Computed values

rock-salt barium oxide was studied in DFT (LDA) (remark: this method missed its lab check; the soft mode is very sensitive to the pseudopotentials), where its static ε_r (at 0 K) equals 95.